{"formula": "a-WO3 with 4.1 OH/nm² (W native oxide model)", "case": "reaction O-H* + MoOF4 → O-MoOF3* + HF, simulation cell cross-section 1.46 nm²", "xc": "optB88-vdW//r2SCAN+rVV10", "remark": "r2SCAN+rVV10 missed its lab check on barriers; an unconfirmed saddle; one patch of a glass that a learned potential made", "activation energy from the adsorbed state [eV]": 0.35, "saddle-point energy relative to the isolated reactants [eV]": -0.64}
{"formula": "amorphous InZnO_x (In/Zn = 1/3)", "case": "O atom (bonded to 2 In and 2 Zn at 1.90 to 2.57 Å), defect-free, melt-quenched sample 3", "xc": "LAK on r2SCAN geometries", "remark": "such values missed their lab check; a learned potential made the glass", "¹⁷O quadrupole coupling constant (C_Q) [MHz]": 2.04}
{"formula": "nitrogen incorporated in place of oxygen in an amorphous In-Zn-O network (In-to-Zn ratio of 2 to 1)", "case": "E_F at CBM, vs. ½N2 and ½O2, original O-site coordination: 1 Zn (1.98 Å) + 3 In (2.12, 2.12, 2.59 Å)", "xc": "DD-PBE0", "remark": "a learned potential made the glass; not checked against measurements, and a related check on crystals missed; one site in one model", "E^f (q = +1) [eV]": 5.62, "E^f (q = -1) [eV]": 4.03}
{"formula": "β-Si3N4", "sg": "P63/m", "case": "Ge on Si's site next to Si on N's site, charge +3, Cs symmetry, local vibrational mode: the highest of 4, mainly a stretch of N-Si", "xc": "PBEsol at r2SCAN's lattice", "remark": "may lie within the host's longitudinal optical band", "harmonic vibrational frequency [1/cm]": 1125}
{"formula": "gaseous TaCl5(NH3)", "case": "name: amminepentachlorotantalum", "xc": "binary-encounter-Bethe (BEB) theory on Hartree-Fock orbitals with an ωB97M-V threshold", "remark": "not checked against measurements; its ionization threshold is unsure; Hartree-Fock's electronic state may differ from DFT's", "Maxwellian-averaged ionization rate coefficient at an electron temperature of 2 eV [m³/s]": 2.9e-16, "Maxwellian-averaged ionization rate coefficient at an electron temperature of 3 eV [m³/s]": 3.1e-15, "Maxwellian-averaged ionization rate coefficient at an electron temperature of 5 eV [m³/s]": 2.4e-14, "Maxwellian-averaged ionization rate coefficient at an electron temperature of 10 eV [m³/s]": 1.4e-13}
{"formula": "B2* on Mo(321)", "xc": "optB88-vdW//rev-vdW-DF2", "remark": "the same calculation in rev-vdW-DF2 missed its lab check", "E_form using BH3 gas and H2 gas as references [eV]": -2.50}
{"formula": "α-cristobalite SiO2(101) surface with 4.9 single silanol groups per nm²", "case": "band of the bend of OH bonded to Si (the highest in wavenumber of 3 such; one mode per cell) at the reacting site after the step Mo(CO)6 → Mo(CO)5* + CO, supercell cross-section 1.6 nm²", "xc": "DFT (PBEsol)", "remark": "not checked against measurements; the product may have lower forms; rough, from few k-points", "per-cell infrared absorption intensity summed over x and y in the surface plane [km/mol]": 150}
{"formula": "WSi2", "sg": "I4/mmm", "case": "platinum substituting for silicon (Pt_Si), chemical potentials bounded by the elemental phases or spontaneous vacancy formation, competing compounds not considered", "xc": "r2SCAN meta-GGA", "remark": "not checked against measurements; may not be converged with the cell's size", "solution energy of Pt under W-rich conditions, relative to bulk Pt [eV]": 1.52, "solution energy of Pt under Si-rich conditions, relative to bulk Pt [eV]": 1.99}
{"formula": "antiparallel bilayer of SnSe2 on ZrSe2 midway between AbC AcB and AbC BaC stacking", "case": "stacking order: bottom → top, anions: uppercase, in-plane lattices: strained to match", "xc": "HSE06-D3(BJ) on r2SCAN+rVV10 geometries", "remark": "not checked against measurements", "potential step (top vacuum minus bottom vacuum) [mV]": 11.9}
{"formula": "wurtzite GaN with Mg on 25% of the cation sites and Ti on 25% of the cation sites", "case": "stress-free, one quasi-random Ga24Mg12Ti12N48 cell", "xc": "DFT (PBEsol)", "remark": "not checked against measurements", "piezoelectrically stiffened longitudinal sound velocity along the c axis [km s⁻¹]": 7.28}
{"formula": "amorphous InGaO_x (In/Ga = 3/1)", "case": "In atom (bonded to 5 O at 2.06 to 2.22 Å), defect-free, melt-quenched sample 3", "xc": "r2SCAN meta-GGA", "remark": "such values missed their lab check, which had only other elements; a learned potential made the glass", "quadrupole coupling constant C_Q of ¹¹⁵In [MHz]": 185, "η (EFG)": 0.71}
{"formula": "interstitial N2 molecule in InGaZnO4 (amorphous, low density, 4.75 g/cm³)", "case": "void-adjacent site where it sits as molecular N2 in charge state 0, one N bonded to Zn at 2.35 Å and the other to no metal, E_F at the CBM, relative to N2 gas", "xc": "DD-PBE0", "remark": "a learned potential made the glass; not checked against measurements; without dispersion; one site in one model", "E^f (q = 0) [eV]": -0.10}
{"formula": "subsurface H_i in NiSi2(111) (Si termination)", "case": "weakest-bound of 5 H_ads per cell (9.8 nm⁻²) taken to its lowest-energy site with depth between 2.58 and 5.16 Å, the rest remaining H_ads", "xc": "rev-vdW-DF2", "frequency ν of the softest of the three localized H modes with the host held fixed [1/cm]": 207, "second lowest of the three H normal-mode frequencies in a rigid host [1/cm]": 1167, "highest of the three H normal-mode frequencies in a rigid host [1/cm]": 1484}
{"formula": "Pca2₁ Hf0.5Zr0.5O2 with 6.25% Ge on the cation sites", "case": "(111) film with ε_xx = ε_yy = +1% in the film plane, one quasirandom Hf15Zr15Ge2O64 supercell, monodomain, index 1 for the long axis, index 3 for the polarization direction relative to fluorite", "xc": "r2SCAN+rVV10", "clamped-ion piezoelectric coefficient e33 [C/m2]": 0.56, "e33 − e33^(0), with e33^(0) the clamped-ion term [C/m2]": -2.45, "clamped-ion elastic constant C33 [GPa]": 439}
{"formula": "Ta5GeB2", "sg": "I4/mcm", "case": "r2SCAN structure", "xc": "HSE06 hybrid DFT", "⟨v_F⟩ [×10⁵ m/s]": 5.92}
{"formula": "RuH2(PF3)3(a) → RuH(PF3)3(a) + H(a) on the Al-terminated (100) face of RuAl", "xc": "harmonic transition-state theory on RPBE//rev-vdW-DF2", "log10(k_1/s⁻¹), forward step, T = 200 °C": 10.4, "log10(k_1/s⁻¹), forward step, T = 300 °C": 10.8, "log10(k_1/s⁻¹), forward step, T = 400 °C": 11.1, "300 °C reverse rate constant per site at unit coverages, log10(k/s⁻¹)": 4.9}